r2SCAN with semicore states gives a Zn atom (bonded to 5 O at 1.88 to 2.29 Å) in amorphous In-Zn-O with In:Zn = 2:1 (undefected host, quenched structure no. 8) (remark: such values missed their lab check; a learned potential made the glass) a quadrupole coupling C_Q of ⁶⁷Zn of -20.7 MHz.

r2SCAN predicts that a Zn atom (with a share of the trapped electrons; neighbours O at 1.93, 2.00 and 2.01 Å; nearest metal In at 2.52 Å; 1.86 Å from the defect) at an O vacancy (charge 0; the missing O was bonded to 3 In and 1 Zn; nearest metals In at 1.7 Å, Zn at 1.9 Å, In at 2.5 Å, In at 2.6 Å and In at 3.2 Å) in non-crystalline In–Ga–Zn oxide with [In]:[Ga]:[Zn] = 2:1:3 (remark: such values missed their lab check; a learned potential made the glass; includes a lasting rearrangement of the glass) has a quadrupole coupling C_Q of ⁶⁷Zn of 14.7 MHz and a field-gradient asymmetry η of 0.16.

LAK on r2SCAN geometries predicts that a Zn atom (bonded to 4 O; 3.58 Å from the defect) at an O vacancy holding one H (charge -1; as H on metal; the missing O was bonded to 1 Ga and 2 Zn; nearest metals Zn at 1.3 Å, Zn at 2.0 Å, Ga at 2.7 Å, Ga at 3.2 Å and Ga at 3.4 Å) in amorphous Ga-Zn oxide (Ga:Zn = 1:2) (remark: such values missed their lab check; a learned potential made the glass; metals trap two of the electrons, and in HSE06 such forms are almost never as stable as charge +1) has a quadrupole coupling C_Q of ⁶⁷Zn of -19.3 MHz.

HSE06 on r2SCAN geometries gives a Zn atom (bonded to 4 O; 3.62 Å from the defect) at an O vacancy (charge +2; the missing O was bonded to 2 Ga and 1 Zn; nearest metals Zn at 2.6 Å, Ga at 2.9 Å, Ga at 3.0 Å, Zn at 3.1 Å and Zn at 3.2 Å) in non-crystalline In–Ga–Zn oxide with [In]:[Ga]:[Zn] = 1:1:2 (remark: such values missed their lab check; a learned potential made the glass; includes a lasting rearrangement of the glass) a quadrupole coupling C_Q of ⁶⁷Zn of -9.0 MHz.

r2SCAN with semicore states gives a Zn atom (bonded to 4 O at 1.88 to 2.02 Å) in amorphous In-Zn-O with In:Zn = 1:5 (undefected host, quenched structure no. 4) (remark: such values missed their lab check; a learned potential made the glass) a quadrupole coupling C_Q of ⁶⁷Zn of -23.0 MHz.

r2SCAN gives a Zn atom (bonded to 5 O; to 4 O without the defect; 3.31 Å from the defect) at interstitial H (charge +1; as a hydroxyl; nearest metals Zn at 2.4 Å, Zn at 2.4 Å, Zn at 2.5 Å, Zn at 2.6 Å and In at 2.6 Å) in amorphous In-Zn-O with In:Zn = 1:2 (remark: such values missed their lab check; a learned potential made the glass) a quadrupole coupling C_Q of ⁶⁷Zn of -21.2 MHz and a field-gradient asymmetry η of 0.70.

LAK on r2SCAN geometries predicts that a Zn atom (bonded to 4 O; 3.92 Å from the defect) at an O vacancy (charge 0; the missing O was bonded to 2 In, 1 Ga and 1 Zn; nearest metals Zn at 1.4 Å, In at 1.8 Å, In at 2.3 Å, Ga at 2.7 Å and Ga at 3.8 Å) in non-crystalline In–Ga–Zn oxide with [In]:[Ga]:[Zn] = 2:3:1 (remark: such values missed their lab check; a learned potential made the glass) has a quadrupole coupling C_Q of ⁶⁷Zn of 15.4 MHz.

r2SCAN predicts that a Zn atom (bonded to 4 O; 2.60 Å from the defect) at interstitial H (charge +1; as a hydroxyl; nearest metals Ga at 2.4 Å, Zn at 2.6 Å, Zn at 2.9 Å, Ga at 3.2 Å and Zn at 3.2 Å) in amorphous Ga-Zn-O with Ga:Zn = 1:1 (remark: such values missed their lab check; a learned potential made the glass; includes a lasting rearrangement of the glass) has a quadrupole coupling C_Q of ⁶⁷Zn of 30.8 MHz and a field-gradient asymmetry η of 0.62.